PET-MAD-S 1.6 (machine-learned potential) predicts that Ag2InGaO4 (P-6m2) has a bulk modulus K of 134 GPa.
HSE06 hybrid DFT gives Ga1 Mg6 Sn1 (P4/mmm, no. 123) a bulk modulus K of 45 GPa.
DFT (PBEsol) predicts that Al3 As1 P2 (P-4m2, no. 115) has a bulk modulus K of 82 GPa.
MACE-MPA-0 (machine-learned potential) gives Co1 Ge1 Pd5 Si2 (Amm2, no. 38) a bulk modulus K of 168 GPa.
PET-MAD-S 1.6+D3(BJ) (machine-learned potential) predicts that Cd1 K1 Rb1 Te2 (I-4m2, no. 119) has a bulk modulus K of 17 GPa.
DFT (PBEsol) predicts that As2 Ga3 In1 N2 (P3m1, no. 156) has a bulk modulus K of 87 GPa.
BLYP predicts that Ba1 O2 Y2 (I4/mmm, no. 139) has a bulk modulus K of 36 GPa.
DFT (PBEsol) predicts that Pt2 Zn1 Zr1 (P4/mmm, no. 123) has a bulk modulus K of 193 GPa.